DFT (r2SCAN) run on Na3Cr2ZrS6 (space group C2/m) finished: ω_p = 0.94 eV, square root of the mean-square Fermi velocity = 1.37 ×10⁵ m/s, product of electrical resistivity ρ and carrier mean free path λ = 80.5 ×10⁻¹⁶ Ω m², min. plasma freq. = 0.53 eV, Drude plasma energy (maximum over directions) = 1.12 eV, figure of merit ρλ along the optimal transport axis = 60.4 ×10⁻¹⁶ Ω m²
r2SCAN+rVV10 shifted to the HSE06 gap run on C12H12ClCuN4O4S4 (space group P-1) finished: refractive index n (λ → ∞) = 1.91, high-frequency dielectric constant = 3.66, RI at 589 nm = 2.01, double refraction at long wavelengths = 0.198, birefringence Δn at 589 nm = 0.293, Abbe number V_d = 10
DFT (r2SCAN) run on LaFe2Si2 (space group I4/mmm) finished: maximum sphere-projected spin moment = 2.43 Bohr magnetons
DFT (r2SCAN) run on NaNiNpS3 (space group Cmcm) finished: magnitude of the spin contribution to the nickel magnetic moment in the presence of SOC = 0.96 Bohr magnetons, magnitude of the spin contribution to the neptunium magnetic moment in the presence of SOC = 2.96 Bohr magnetons, total spin magnetic moment with spin-orbit coupling = 1.88 μB per formula unit
DFT (r2SCAN) run on Ti2IrPd2PtAl2 (space group P-4m2) finished: B_0 = 199 GPa
r2SCAN+rVV10 run on C20H24Cd2Cl4N2O4 (space group P-1) finished: E_hull = 127 meV per atom, atomization energy per atom = 4.66 eV per atom, ρ = 1.99 g/cm³
DFT (r2SCAN) run on HfZrZn2In (space group Amm2) finished: Fermi-level DOS projected onto Hf 5d orbitals (per eV per Hf atom) = 0.75, Fermi-level DOS projected onto Zr 4d orbitals (per eV per Zr atom) = 0.80, Fermi-level DOS projected onto Zn 3d orbitals (per eV per Zn atom) = 0.016, Fermi-level DOS projected onto In 5s orbitals (per eV per In atom) = 0.010, Fermi-level DOS projected onto In 5p orbitals (per eV per In atom) = 0.20
r2SCAN+U run on CaCdFeF6 (space group P42nm) finished: separation of the two highest valence bands in the VBM spin channel = 0.00 eV, energy separation between the spin-up and spin-down valence-band maxima = 1.90 eV
r2SCAN+rVV10 run on C15H10BrFO (space group P-1) finished: formation energy per atom = -0.1 eV per atom
DFT (r2SCAN) run on CuGaAl6 (space group P4/mmm) finished: stiffness matrix element C11 = 140 GPa, stiffness matrix element C12 = 70.0 GPa, stiffness matrix element C13 = 72.7 GPa, stiffness matrix element C33 = 136 GPa, stiffness matrix element C44 = 36.8 GPa, stiffness matrix element C66 = 35.6 GPa
DFT (r2SCAN) run on Sc5Mg2Rh2In (space group P4/mbm) finished: avg. Bader vol. (Sc) = 13.7 Å³, avg. Bader vol. (Mg) = 18.1 Å³, avg. Bader vol. (Rh) = 37.8 Å³, avg. Bader vol. (In) = 39.7 Å³
DFT (r2SCAN) run on WAl6Ge (space group Pm-3) finished: reflectivity (450 nm) = 60 %, reflectivity (550 nm) = 57 %, reflectivity (633 nm) = 55 %, reflectivity (650 nm) = 55 %